Computed values

DFT-r2SCAN gives the Mn interstitial (Mn_i) in AlC3Ti4 in P63/mmc a binding energy of a single interstitial Mn atom of -1.63 eV, a lattice volume expansion due to a single manganese interstitial of 10.2 Å3 and a change in total magnetic moment of the cell on adding one Mn atom of 4.34 Bohr magnetons.

DFT-r2SCAN gives interstitial Mn in Sc5Zr3N8 in R-3m a binding energy of a single interstitial Mn atom of -6.96 eV, a lattice volume expansion due to a single manganese interstitial of 16.0 Å3 and a change in total magnetic moment of the cell on adding one Mn atom of 3.48 Bohr magnetons.